First-principles data

* amorphous InGaZnO4 (cooled at 3 K/ps), O atom (bonded to 3 In; 3.98 Å from the defect) at interstitial H (charge +1; as a hydroxyl; nearest metals Ga at 2.3 Å, Ga at 2.7 Å, In at 2.8 Å, Zn at 2.9 Å and In at 3.0 Å): LAK on r2SCAN geometries (remark: such values missed their lab check; a learned potential made the glass; includes a lasting rearrangement of the glass) NQCC C_Q for ¹⁷O 4.37 MHz
* trimethyl(pyrrolidino)silane adsorbed on amorphous SiO2 with 4.1 Si-CH3 per nm², molecular adsorbate, areal density 0.69 nm⁻²: r2SCAN+rVV10 (remark: not checked against measurements; one small patch, and a learned potential made the glass) adsorption energy (negative if bound) -0.66 eV